DFT results

## WS3 (Pm-3m)
r2SCAN results
remark: doubtful: it includes the strain energy of another functional's geometry
formation energy per atom: -0.01 eV/atom

## CoNi3 (P4/mmm)
PBEsol results
formation energy per atom: 0.11 eV/atom

## WMo3S8 (Pmm2)
PBE+D3(BJ) results
formation energy per atom: -0.99 eV/atom

## Pt2NiSi6 (P-3m1)
PET-OMat-S (machine-learned potential) results
formation energy per atom: -0.38 eV/atom

## HfTaSi2 (P4/mmm)
r2SCAN results
formation energy per atom: -0.31 eV/atom

## Nb3TiO8 (Cmmm)
PBE results
formation energy per atom: -2.64 eV/atom

## Ir2Sb (Fm-3m)
PBEsol results
formation energy per atom: 0.19 eV/atom

## K2BaSi4 (Ima2)
PET-OMat-S (machine-learned potential) results
formation energy per atom: -0.16 eV/atom